crystal	space group	case	theory	remark	computed largest gap near EF [eV]	computed energy gap between occupied and unoccupied states [eV]
W2STe3	Pmn21	Cl substituting for S, 1 in 4	r2SCAN+rVV10	-	0.472	0.000
Al2GeO9Ti2	C2/m, no. 12	neutral Li(i) center, supercell size: 56 atoms	DFT (PBEsol)	doubtful: the cell isn't fully relaxed	2.176	0.116